LAK run on Ti3S5Te (space group P31m, trigonal), constrained to the Hf3S5Te lattice finished: hole effective mass (harmonic mean over directions) = 0.828 mₑ
DFT (r2SCAN) run on Mg2CdZnS4 (space group P3m1, trigonal) finished: hole effective mass (harmonic mean over directions) = 0.689 mₑ
MS-B86bl run on C4H3BrN2 (space group P21/c, monoclinic), at 1 gigapascals finished: hole effective mass (harmonic mean over directions) = 1.760 mₑ
DFT (PBEsol) run on TlPbIBr2 (space group Cmc21, orthorhombic), constrained to the CsPbIBr2 lattice finished: hole effective mass (harmonic mean over directions) = 0.926 mₑ
DFT (r2SCAN) run on LiCdSeH (space group R-3m, rhombohedral), constrained to the LiZnSeH lattice finished: hole effective mass (harmonic mean over directions) = 0.635 mₑ
optPBE-vdW run on Sn2PtS6 (space group C2/m) finished: hole effective mass (harmonic mean over directions) = 0.823 mₑ
DFT (r2SCAN) run on ordered MoTe1.75Se0.25 (space group Cm, monoclinic), -2.4% (100) biaxial strain finished: hole effective mass (harmonic mean over directions) = 0.842 mₑ
DFT (r2SCAN) run on ordered Sn0.2Si0.8C (space group R3m, rhombohedral) finished: hole effective mass (harmonic mean over directions) = 0.601 mₑ